Calculated properties

Compound & Symmetry & Case & Functional & Average Poisson strain [%] \\
\hline
hexagonal Sc3As2Se & P6_3/mmc & under uniaxial strain of -1.5% in the [0001] direction & r2SCAN meta-GGA & 0.402 \\
tetragonal Hf2Ge & I4/mcm & under uniaxial strain of +3% in the [110] direction & r2SCAN meta-GGA & -0.695 \\
trigonal Mg3S2Te & P-3m1 & under uniaxial strain of -2% in the [11-20] direction & HSE06 hybrid DFT & 0.475 \\
hexagonal Cs4K2SbP & P-6m2 & under uniaxial strain of +1% in the [0001] direction & HSE06 hybrid DFT & -0.213 \\
D019 Mn3Ge & - & under uniaxial strain of +0.75% in the [0001] direction & r2SCAN meta-GGA & -0.140 \\
tetragonal Sr2FeIr4Ge3 & P-4m2 & under uniaxial strain of +1.5% in the [110] direction & GGA-PBEsol & -0.474 \\
hexagonal Mg2Ag3Cd3 & P-6m2 & under uniaxial strain of +0.8% in the [1-100] direction & r2SCAN meta-GGA & -0.210 \\
tellurobismuthite (Bi2Te3) & - & under uniaxial strain of +0.8% in the [0001] direction & HSE06+D3 & -0.173 \\
rhombohedral Li2BaCd2Ge2 & R-3m & under uniaxial strain of +2% in the [1-100] direction & GGA-PBEsol & -0.491 \\
PtAu5 & P-62m & -3% uniaxial strain along [1-100] & r2SCAN meta-GGA & 1.137 \\
trigonal Mo2W2S7Te & P3m1 & under uniaxial strain of +0.8% in the [11-20] direction & HSE06+D3 & -0.118 \\
rhombohedral Hf4Co2Cu & R-3m & under uniaxial strain of +1.2% in the [0001] direction & r2SCAN meta-GGA & -0.420 \\
tetragonal Au3Mg & I4/mmm & under uniaxial strain of +2% in the [001] direction & r2SCAN meta-GGA & -0.866 \\
ilmenite-type ZnSnO3 & R-3 & +1% uniaxial strain along [0001] & r2SCAN meta-GGA & -0.225 \\
trigonal HfTaSnTe6 & P3m1 & under uniaxial strain of +3% in the [1-100] direction & r²SCAN+D3(BJ) & -0.770 \\
tetragonal MoRh3Al2 & P4/mmm & under uniaxial strain of +0.75% in the [001] direction & r2SCAN meta-GGA & -0.232 \\